DFT results

vdW-DF gives trigonal Cu3LaSb2 (P-3m1) a mean density of states in a window of roughly ±0.2 eV centred on E_F of 0.112 states/eV per atom.
MS-B86bl predicts that C6H2I4 (P21/c) has a calculated bandgap energy of 2.81 eV.